When SiH3SiH adsorbed on Si-terminated HfSi(210) (axes b < c < a) is calculated with rev-vdW-DF2 (remark: an adsorbate has partly split), the adsorbate net charge from Bader charge analysis is -0.79 e, the adsorbate-induced work function change, one adsorbate per 1.07 nm² is 0.36 eV and the largest harmonic frequency of the adsorbed species is 2073 1/cm.